Simulation summary

Calculations on SiCl4 on W(110) precovered with 0.5 ML O in threefold hollow sites, (2×1) cell (undissociated, 0.88 molecules/nm²) with RPA@PBEsol//r2SCAN+rVV10 (remark: not checked against measurements; at best metastable, as a reacted form is lower in r2SCAN+rVV10) yield an adsorption energy (negative if bound) of -0.40 eV.
Calculations on the PCl3/Ge(100) adsorption system, bare p(2×2) substrate with buckled dimers (undissociated, 0.78 molecules/nm²) with rev-vdW-DF2//r2SCAN+rVV10 (remark: the same calculation in r2SCAN+rVV10 missed its lab check; at best metastable, as a reacted form is lower in r2SCAN+rVV10) yield an adsorption energy (negative if bound) of -0.72 eV.
Calculations on NF3 adsorbed on amorphous SiO2 with 4.1 Si-CH3 per nm² (coverage 0.69 per nm², intact) with rev-vdW-DF2//r2SCAN+rVV10 (remark: not checked against measurements; one small patch, and a learned potential made the glass; at best metastable, as a reacted form is lower in r2SCAN+rVV10) yield an adsorption energy (negative if bound) of -0.24 eV.
With RPBE//rev-vdW-DF2, we obtain for CH3Cl adsorbed on the Mo(110) surface (remark: the same calculation in rev-vdW-DF2 missed its lab check) an adsorption energy (negative if bound) of -0.01 eV and a formation energy (against CH4(g), HCl(g) and H2(g)) of 0.93 eV.
Calculations on atomic Cl adsorbed on chlorinated rutile TiO2(110), with 2.6 terminal Cl and 2.6 bridging Cl per nm² (surface concentration 0.87E14 cm-2) with HSE06-D3//r2SCAN+rVV10 (remark: not checked against measurements; depends on the slab's thickness; a bond of the surface opens) yield an adsorption energy (negative if bound) of -1.22 eV and an adsorption energy (against half a free Cl2 molecule) of 0.10 eV.
With HSE06-D3//r2SCAN+rVV10, we obtain for W(CO)6 adsorbed at the bare (-111) face of monoclinic HfO2 (undissociated, 0.76 molecules/nm²) (remark: not checked against measurements) an adsorption energy (negative if bound) of -1.61 eV.
With ωB97M-V//r2SCAN+rVV10, we obtain for GeH4/H/Si0.5Ge0.5(100)-(2×1) with 1 ML H, i.e. one H per surface dimer atom (undissociated, 0.82 molecules/nm²) (remark: not checked against measurements; one random arrangement of the alloy) an adsorption energy (negative if bound) of -0.28 eV.
Calculations on fluorinated wz-ZnO(10-10) (11.9 F/nm²) with adsorbed HfCl4 (undissociated, 0.75 molecules/nm²) with RPA+rSE@PBEsol//r2SCAN+rVV10 (remark: not checked against measurements; the surface is metastable, as it has a lower form; at best metastable, as a reacted form is lower in r2SCAN+rVV10; a bond of the surface opens) yield an adsorption energy (negative if bound) of -2.50 eV.
With rev-vdW-DF2//r2SCAN+rVV10, we obtain for WF6 on amorphous Al2O3 bearing 7.2 nm⁻² F (undissociated, 0.90 molecules/nm²) (remark: not checked against measurements; one small patch, and a learned potential made the glass; the surface is metastable, as it has a lower form; a bond of the surface opens) an adsorption energy (negative if bound) of -1.59 eV.
With rev-vdW-DF2//r2SCAN+rVV10, we obtain for SiMe3Cl adsorbed on Si(100)-(2×1), with one H on each dimer atom (undissociated, 0.85 molecules/nm²) (remark: not checked against measurements) an adsorption energy (negative if bound) of -0.31 eV.
With r2SCAN+rVV10//rev-vdW-DF2, we obtain for adsorbed N2 on Si-terminated NbSi2(10-12) (remark: the same calculation in rev-vdW-DF2 missed its lab check) an adsorption energy (negative if bound) of -0.45 eV and a formation energy (against NH3(g) and H2(g)) of 1.54 eV.
With rev-vdW-DF2//r2SCAN+rVV10, we obtain for SiMe2(NMe2)2 adsorbed on β-Si3N4(0001) with 6.0 OH and 6.0 NH per nm² (undissociated, 0.67 molecules/nm²) (remark: not checked against measurements; the surface is metastable, as it has a lower form) an adsorption energy (negative if bound) of -0.92 eV.